DFT results

amorphous InGaZnO4, O atom (bonded to 1 In and 2 Ga; 3.07 Å from the defect) at an O vacancy (charge +2; the missing O was bonded to 2 In and 1 Ga; nearest metals In at 2.3 Å, In at 2.5 Å, Ga at 3.0 Å, In at 3.2 Å and Ga at 3.4 Å) | LAK on r2SCAN geometries (remark: such values missed their lab check; a learned potential made the glass) | quadrupole coupling C_Q of ¹⁷O: 5.28 MHz